First-principles data

crystal & system & functional & remark & result \\
\hline
gas-phase transition state leading from Ir(CH$_2$CHCH$_2$)(CO)$_2$ and CH$_3$CH$_2$I to the oxidative-addition product Ir(CH$_2$CHCH$_2$)(C$_2$H$_5$)I(CO)$_2$ & singlet reaction channel & ωB97X-D3(BJ) & - & r_C–I (breaking bond) 2.57 angstrom; C-I Mayer bond order (breaking bond) 0.63; incipient Ir–C bond distance 2.71 angstrom; forming-bond Ir-C Mayer BO 0.29; incipient Ir–I bond distance 2.78 angstrom; forming-bond Ir-I Mayer BO 0.43 \\
gas-phase oxidative-addition pathway from CuI + CH$_3$CH$_2$I to Cu(C$_2$H$_5$)I$_2$ & - & ωB97X-D3(BJ) & a species has a lower, rearranged form; the path may end in a higher isomer of the product; a species is a high-lying triplet, not what would really form & r(C···I) in the product (cleaved bond) 4.19 angstrom; Mayer bond order (MBO) of the cleaved C–I bond in the product 0.00; interatomic distance R(Cu-C) of the newly created bond in the product 2.02 angstrom; Cu–C Mayer bond order in the product (new bond) 0.68; interatomic distance R(Cu-I) of the newly created bond in the product 2.48 angstrom; Cu–I Mayer bond order in the product (new bond) 0.70 \\
the gas-phase oxidative addition Cu(hfac) + CH3CH2I → Cu(C2H5)(hfac)I & hfac: hexafluoroacetylacetonate & ωB97X-D3(BJ) & a species has a lower, rearranged form & r(C···I) in the product (cleaved bond) 2.89 angstrom; Mayer bond order (MBO) of the cleaved C–I bond in the product 0.24; interatomic distance R(Cu-C) of the newly created bond in the product 1.98 angstrom; Cu–C Mayer bond order in the product (new bond) 0.75; interatomic distance R(Cu-I) of the newly created bond in the product 2.40 angstrom; Cu–I Mayer bond order in the product (new bond) 0.95 \\